Simulation summary

Au₂Ti₂Ta₂N₃ [R3̄m]
functional: DFT-r2SCAN
crystal density: 13.07 g/cm^3
energy relative to the most stable decomposition products: 147 meV/atom
energy of cohesion: 6.23 eV per atom
density of states at the Fermi level: 0.25 per eV per atom

FeCoGa₆ [Cmmm]
functional: DFT-r2SCAN
net magnetic moment μ: 0.12 μB per atom

ZrCo₇Ga₁₆ [I4/mmm]
functional: DFT-r2SCAN
bulk modulus K: 107 GPa

Ce₄NiSb₄ [I4̄2m]
functional: DFT (LDA)
net magnetic moment μ: 0.29 μB per atom

Y₁₂BiTa₃O₂₈ [P2]
functional: r2SCANh
calculated bandgap: 3.57 eV

Cs₅BiO₄ [C2/m]
functional: r2SCAN+rVV10
calculated bandgap: 1.35 eV

Cs₂NaGdHF₅ [Amm2]
functional: r2SCAN+U, at the ground state's structure
estimated energy separation from the Ce³⁺ 5d state to the conduction band minimum: 1.20 eV

MoZn₂Al₅ [P3]
functional: DFT-r2SCAN
shear modulus: 67 GPa
elastic modulus: 170 GPa

RbH₆Si₁₂C₁₂O₃I [P2₁/m]
functional: DFT-r2SCAN
net magnetic moment μ: 0.00 μB per atom

CaY₂HfTe₆ [C2/m]
functional: r2SCAN+rVV10
shear modulus: 19 GPa
elastic modulus: 47 GPa

Be₂SiS₄ [I4̄], Li-on-Be substitution (Li_Be)
functional: r2SCAN+rVV10, against HSE06's band edges
dopant acceptor level above the VBM: 0.67 eV
energy separation between the deepest defect level and the nearest band edge: 0.67 eV

YbBe₂N₂ [I4/mcm]
functional: DFT-r2SCAN
bulk modulus K: 130 GPa

NiPt₃Si₄ [P2₁/m]
functional: DFT-PBEsol
bulk modulus K: 195 GPa

Ba₂PtH₄ [Pmmn]
functional: r2SCAN+rVV10
net magnetic moment μ: 0.00 μB per atom

Zr₃GaO [Cmcm], (130) facet
functional: DFT-r2SCAN
DFT-r2SCAN adsorption energy of atomic fluorine: -2.96 eV

Ca5ZnFe6Te6O36 [P3]
functional: r2SCAN+U
remark: the magnetic order is undecided
largest site-resolved magnetic moment: 3.38 Bohr magnetons
μ_0M_s: 0.42 T
min(E_non-FM) − EFM: 0.0 meV per magnetic atom

Hf₂TiGeO₈ [I4̄]
functional: DFT-HSE06
calculated direct gap Eg^dir: 5.31 eV

SrAg₂SiS₄ [I222]
functional: r2SCAN+rVV10
formation energy: -1.03 eV per atom

Mg2ScAlO5 [Cmcm]
functional: DFT-r2SCAN
crystal density: 3.92 g/cm^3
energy relative to the most stable decomposition products: 43 meV/atom
energy of cohesion: 6.09 eV per atom

Sc₉Zr₄Re₂₃ [P31m], (0001) facet
functional: DFT-r2SCAN
specific surface energy: 2.58 J m⁻²

GeSi2O6 [C2]
functional: r2SCAN+rVV10
volume: 12.5 Å3/atom

ScHf₆TiN₁₀ [Cm]
functional: DFT-r2SCAN
crystal density: 10.29 g/cm^3
energy relative to the most stable decomposition products: 36 meV/atom
energy of cohesion: 7.15 eV per atom
density of states at the Fermi level: 0.06 per eV per atom

Ti₈CN₇ [Fm3̄m]
functional: DFT-r2SCAN
calculated bandgap: 0.00 eV

MgGeP2 [I-42d]
functional: DFT-r2SCAN
crystal density: 2.99 g/cm^3
energy relative to the most stable decomposition products: 5 meV/atom
energy of cohesion: 3.50 eV per atom
lab value: MgGeP2 (sphalerite, F-43m): density 2.92 g/cm³ (298 K, X-ray)

LuAl(BO3)2 [R-3]
functional: DFT-r2SCAN
crystal density: 5.58 g/cm^3
energy relative to the most stable decomposition products: 8 meV/atom
energy of cohesion: 6.85 eV per atom

ordered Cs₀.₅Li₁.₅Si₂O₅ [C2/m]
functional: r2SCAN+rVV10
bulk modulus K: 64 GPa

Al₅Rh₃O₁₂ [R3]
functional: DFT-r2SCAN
formation energy: -2.37 eV per atom

Ca7Ta16TeO48 [I-42m], (001) surface
functional: DFT-r2SCAN
remark: may be polar
specific surface energy: 1.10 J m⁻²

X2 phase yttrium orthosilicate, carriers: electrons
functional: HSE06 with spin-orbit coupling where it matters, at 300 K
n-type DOS effective mass md* at the HSE06 level: 0.56 m₀

SrB₅C₂N₃ [Cmcm]
functional: DFT-r2SCAN
bulk modulus K: 119 GPa

Cs₂KGdH₆ [Fm3̄m]
functional: r2SCAN+U ΔSCF, scaled to measurement
estimated position of the lowest-energy 4f–5d absorption of trivalent cerium: 2.17 eV

V₂Ag₆C [P3̄m1], (0001) facet
functional: DFT-r2SCAN
workfunction: 4.29 eV